[harmonic transition-state theory on optB88-vdW//rev-vdW-DF2] the reaction CH2C(C)CH2* → CH2C(C)CH* + H* on Ru(10-11) (remark: the same calculation in rev-vdW-DF2 missed its lab check on barriers): 200 °C forward rate constant, log10(k/s⁻¹) = 7.2, 300 °C forward rate constant, log10(k/s⁻¹) = 8.2, 400 °C forward rate constant, log10(k/s⁻¹) = 8.9, log10 of the site-normalized backward rate constant in s⁻¹ at unit coverages, 300 °C = 7.1
[harmonic transition-state theory on r²SCAN+rVV10//rev-vdW-DF2] N2H4(a) → NH2NH(a) + H(a) on the W(110) facet (remark: the same calculation in rev-vdW-DF2 missed its lab check on barriers): 200 °C forward rate constant, log10(k/s⁻¹) = 8.6, 300 °C forward rate constant, log10(k/s⁻¹) = 9.4, 400 °C forward rate constant, log10(k/s⁻¹) = 10.0, log10 of the site-normalized backward rate constant in s⁻¹ at unit coverages, 300 °C = -4.3, log10 of the probability of reaction per surface impingement from the gas at 300 °C = 0.0
[harmonic transition-state theory on r²SCAN+rVV10//rev-vdW-DF2] the reaction TaI4* → TaI3* + I* on Si-terminated TaSi2(10-12) (remark: the same calculation in rev-vdW-DF2 missed its lab check on barriers): 200 °C forward rate constant, log10(k/s⁻¹) = 12.1, 300 °C forward rate constant, log10(k/s⁻¹) = 12.1, 400 °C forward rate constant, log10(k/s⁻¹) = 12.1
[harmonic transition-state theory on rev-vdW-DF2] the reaction Si2H6* + Br* → SiH3SiH2* + HBr* on Si-terminated C54-TiSi2(111) (remark: this method missed its lab check on barriers): log10 of the forward rate constant in s⁻¹ at 200 °C, per site at unit coverages = 2.1, log10 of the forward rate constant in s⁻¹ at 300 °C, per site at unit coverages = 4.0, log10 of the forward rate constant in s⁻¹ at 400 °C, per site at unit coverages = 5.3, log10 of the site-normalized backward rate constant in s⁻¹ at unit coverages, 300 °C = 10.8
[harmonic transition-state theory on r²SCAN+rVV10//rev-vdW-DF2] Mo(CO)(NO)* dissociation into Mo(CO)* and NO* on Mo(111) (remark: the same calculation in rev-vdW-DF2 missed its lab check on barriers; only an estimate, as no saddle converged): 200 °C forward rate constant, log10(k/s⁻¹) = 6.5, 300 °C forward rate constant, log10(k/s⁻¹) = 7.7, 400 °C forward rate constant, log10(k/s⁻¹) = 8.5, log10 of the site-normalized backward rate constant in s⁻¹ at unit coverages, 300 °C = 9.5
[harmonic transition-state theory on rev-vdW-DF2] the reaction Rh(chd)* + O* → Rh(cyclo[CH2CHCHCHCHCH])* + OH* on Rh(211), chd: 1,3-cyclohexadiene (remark: this method missed its lab check on barriers): log10 of the forward rate constant in s⁻¹ at 200 °C, per site at unit coverages = 0.6, log10 of the forward rate constant in s⁻¹ at 300 °C, per site at unit coverages = 2.9, log10 of the forward rate constant in s⁻¹ at 400 °C, per site at unit coverages = 4.5, log10 of the site-normalized backward rate constant in s⁻¹ at unit coverages, 300 °C = -1.7
[harmonic transition-state theory on optB88-vdW//rev-vdW-DF2] CH3CH(CH2)CH3 transfer from adsorbed Al(CH3CH(CH2)CH3)(Cp) to the Al/Sc-terminated Al3Sc(111) surface leaving adsorbed Al(Cp) (remark: the same calculation in rev-vdW-DF2 missed its lab check on barriers): 200 °C forward rate constant, log10(k/s⁻¹) = 4.8, 300 °C forward rate constant, log10(k/s⁻¹) = 6.2, 400 °C forward rate constant, log10(k/s⁻¹) = 7.1, log10 of the site-normalized backward rate constant in s⁻¹ at unit coverages, 300 °C = 6.5
[harmonic transition-state theory on r²SCAN+rVV10//rev-vdW-DF2] reaction Mo(C6H6)2* → Mo(cyclo[CCHCHCHCHCH])(C6H6)* + H* on Si-terminated tetragonal MoSi2(112) precovered with 15.7 Si per nm², 1.65 nm² of surface per periodic cell (remark: the same calculation in rev-vdW-DF2 missed its lab check on clean surfaces' barriers; the surface itself rearranges; the layer rearranges into a lower form than its reference; the search may have missed a lower arrangement of the layer; the layer is metastable; the barrier may be too low, as DFT didn't follow the whole path; no saddle, as the path falls straight to the products; may be too fast, as any rise to the separated fragments isn't counted): 200 °C forward rate constant, log10(k/s⁻¹) = 13.0, 300 °C forward rate constant, log10(k/s⁻¹) = 13.1, 400 °C forward rate constant, log10(k/s⁻¹) = 13.0, log10 of the probability of reaction per surface impingement from the gas at 300 °C = 0.0
[harmonic transition-state theory on r²SCAN+rVV10//rev-vdW-DF2] Al(CH3CH(CH2)CH3)2(ad) + CoCl2(ad) → Al(CH3CH(CH2)CH3)2Cl(ad) + CoCl(ad) on CoAl(110) (Al/Co-terminated) (remark: the same calculation in rev-vdW-DF2 missed its lab check on barriers; the energy of spin polarization is rev-vdW-DF2's; the program warned about an electronic state; may be too high, as its change with spin is borrowed; the barrier may be too low, as DFT didn't follow the whole path; the slab's lower magnetic state isn't used): log10 of the forward rate constant in s⁻¹ at 200 °C, per site at unit coverages = 5.9, log10 of the forward rate constant in s⁻¹ at 300 °C, per site at unit coverages = 7.1, log10 of the forward rate constant in s⁻¹ at 400 °C, per site at unit coverages = 8.0, log10 of the site-normalized backward rate constant in s⁻¹ at unit coverages, 300 °C = 6.6
[harmonic transition-state theory on rev-vdW-DF2] fragmentation of the cyclic adsorbate C(CH2CH3)(SiH)CHCHCHCH into ethyl-Cp and SiH adspecies on the silicon-terminated (111) facet of NiSi2 (remark: this method missed its lab check on barriers; no saddle, as the path falls straight to the products): 200 °C forward rate constant, log10(k/s⁻¹) = 8.7, 300 °C forward rate constant, log10(k/s⁻¹) = 9.6, 400 °C forward rate constant, log10(k/s⁻¹) = 10.3, log10 of the site-normalized backward rate constant in s⁻¹ at unit coverages, 300 °C = 9.0
[harmonic transition-state theory on rev-vdW-DF2] bond scission in SiClI3* yielding SiClI2* + I* on Si-terminated TiSi(210) (axes chosen so that b < c < a) (remark: this method missed its lab check on barriers; an adsorbate has partly split; it probably has a faster way to split): 200 °C forward rate constant, log10(k/s⁻¹) = 10.8, 300 °C forward rate constant, log10(k/s⁻¹) = 11.0, 400 °C forward rate constant, log10(k/s⁻¹) = 11.2
[harmonic transition-state theory on optB88-vdW//rev-vdW-DF2] the reaction SiHOC(CH3)(CHC(CH3)(O))* → SiOC(CH3)(CHC(CH3)(O))* + H* on Ir(211) (remark: the same calculation in rev-vdW-DF2 missed its lab check on barriers): 200 °C forward rate constant, log10(k/s⁻¹) = 4.9, 300 °C forward rate constant, log10(k/s⁻¹) = 6.4, 400 °C forward rate constant, log10(k/s⁻¹) = 7.4, log10 of the site-normalized backward rate constant in s⁻¹ at unit coverages, 300 °C = -1.6
[harmonic transition-state theory on r²SCAN+rVV10//rev-vdW-DF2] CH2C* → CHC* + H* on the Al-terminated θ-CuAl2(001) surface (remark: the same calculation in rev-vdW-DF2 missed its lab check on barriers): 200 °C forward rate constant, log10(k/s⁻¹) = -2.2, 300 °C forward rate constant, log10(k/s⁻¹) = 0.5, 400 °C forward rate constant, log10(k/s⁻¹) = 2.4
[harmonic transition-state theory on r²SCAN+rVV10//rev-vdW-DF2] surface reaction CH2C(CH2)NC(CH2)N(a) → CH2C(CH2)N(a) + CH2CN(a) over Ni-terminated Ni2Si(100) (δ phase, axes b < a < c) (remark: the same calculation in rev-vdW-DF2 missed its lab check on barriers): 200 °C forward rate constant, log10(k/s⁻¹) = 3.4, 300 °C forward rate constant, log10(k/s⁻¹) = 5.3, 400 °C forward rate constant, log10(k/s⁻¹) = 6.6, log10 of the site-normalized backward rate constant in s⁻¹ at unit coverages, 300 °C = -1.8
[harmonic transition-state theory on rev-vdW-DF2] CHNH2* fragmentation step giving NH2* + CH* on a TiN(100) slab with an N/Ti mixed termination (remark: this method missed its lab check on barriers): 200 °C forward rate constant, log10(k/s⁻¹) = 4.3, 300 °C forward rate constant, log10(k/s⁻¹) = 6.0, 400 °C forward rate constant, log10(k/s⁻¹) = 7.2, log10 of the site-normalized backward rate constant in s⁻¹ at unit coverages, 300 °C = 5.9
[harmonic transition-state theory on r²SCAN+rVV10//rev-vdW-DF2] reaction MoCp2(NH)* + H* → MoCp(NH)* + CpH* on Mo/N-terminated β-Mo2N(001) (remark: the same calculation in rev-vdW-DF2 missed its lab check on barriers; the program warned about an electronic state; a lower path, on which other bonds change too, may exist): log10 of the forward rate constant in s⁻¹ at 200 °C, per site at unit coverages = -2.2, log10 of the forward rate constant in s⁻¹ at 300 °C, per site at unit coverages = 0.6, log10 of the forward rate constant in s⁻¹ at 400 °C, per site at unit coverages = 2.6
[harmonic transition-state theory on rev-vdW-DF2] CHNH2* → NH2* + CH* on Al-terminated RuAl(100) (remark: this method missed its lab check on barriers): 200 °C forward rate constant, log10(k/s⁻¹) = 7.5, 300 °C forward rate constant, log10(k/s⁻¹) = 8.6, 400 °C forward rate constant, log10(k/s⁻¹) = 9.3, log10 of the site-normalized backward rate constant in s⁻¹ at unit coverages, 300 °C = 0.6
[harmonic transition-state theory on rev-vdW-DF2] reaction Ti(CH3NCH2)(N(CH3)2)3* → Ti(N(CH3)2)3* + CH3NCH2* on Al-terminated Al3Ti(110) (remark: this method missed its lab check on barriers; the barrier may be too low, as DFT didn't follow the whole path): 200 °C forward rate constant, log10(k/s⁻¹) = 5.9, 300 °C forward rate constant, log10(k/s⁻¹) = 7.0, 400 °C forward rate constant, log10(k/s⁻¹) = 7.8, log10 of the site-normalized backward rate constant in s⁻¹ at unit coverages, 300 °C = 1.2
[harmonic transition-state theory on RPBE//rev-vdW-DF2] decomposition of CNH* into CN* and H* over Ni/Si-terminated NiSi(010) (lattice constants ordered b < a < c): 200 °C forward rate constant, log10(k/s⁻¹) = 4.7, 300 °C forward rate constant, log10(k/s⁻¹) = 6.2, 400 °C forward rate constant, log10(k/s⁻¹) = 7.2, log10 of the site-normalized backward rate constant in s⁻¹ at unit coverages, 300 °C = 4.0
[harmonic transition-state theory on r²SCAN+rVV10//rev-vdW-DF2] surface decomposition of CH3Br* to CH3* + Br* on the Si termination of Mo3Si(110) (remark: the same calculation in rev-vdW-DF2 missed its lab check on barriers): 200 °C forward rate constant, log10(k/s⁻¹) = 2.0, 300 °C forward rate constant, log10(k/s⁻¹) = 4.0, 400 °C forward rate constant, log10(k/s⁻¹) = 5.4, log10 of the site-normalized backward rate constant in s⁻¹ at unit coverages, 300 °C = -8.0, log10 of the probability of reaction per surface impingement from the gas at 300 °C = -6.1
[harmonic transition-state theory on optB88-vdW//rev-vdW-DF2] the reaction IrH(PF3)4* → IrH(PF3)3* + PF3* on Al/Ir-terminated IrAl(110) (remark: the same calculation in rev-vdW-DF2 missed its lab check on barriers; a lower path, on which other bonds change too, may exist): 200 °C forward rate constant, log10(k/s⁻¹) = 3.0, 300 °C forward rate constant, log10(k/s⁻¹) = 4.5, 400 °C forward rate constant, log10(k/s⁻¹) = 5.6, log10 of the site-normalized backward rate constant in s⁻¹ at unit coverages, 300 °C = -21.6, log10 of the probability of reaction per surface impingement from the gas at 300 °C = -6.9
[harmonic transition-state theory on RPBE//rev-vdW-DF2] Co(CH2CHCH)(a) → Co(a) + CH2CHCH(a) on the CoSi2(111) surface terminated by Si (remark: the barrier may be too low, as DFT didn't follow the whole path): 200 °C forward rate constant, log10(k/s⁻¹) = 6.5, 300 °C forward rate constant, log10(k/s⁻¹) = 7.6, 400 °C forward rate constant, log10(k/s⁻¹) = 8.5, log10 of the site-normalized backward rate constant in s⁻¹ at unit coverages, 300 °C = 9.1
[harmonic transition-state theory on RPBE//rev-vdW-DF2] reaction Ru(chd)(CO)* → Ru(chd)* + CO* on Ru/Si-terminated CsCl-type RuSi(110), chd: 1,3-cyclohexadiene: 200 °C forward rate constant, log10(k/s⁻¹) = 4.5, 300 °C forward rate constant, log10(k/s⁻¹) = 6.0, 400 °C forward rate constant, log10(k/s⁻¹) = 7.0, log10 of the site-normalized backward rate constant in s⁻¹ at unit coverages, 300 °C = 5.3
[harmonic transition-state theory on rev-vdW-DF2] Langmuir–Hinshelwood step acac(a) + N2H4(a) → Hacac(a) + NH2NH(a) over Cu(111), Hacac: acetylacetone (enol), acac: acetylacetonate (remark: this method missed its lab check on barriers; a lower minimum lies just before the saddle): log10 of the forward rate constant in s⁻¹ at 200 °C, per site at unit coverages = 8.6, log10 of the forward rate constant in s⁻¹ at 300 °C, per site at unit coverages = 9.1, log10 of the forward rate constant in s⁻¹ at 400 °C, per site at unit coverages = 9.5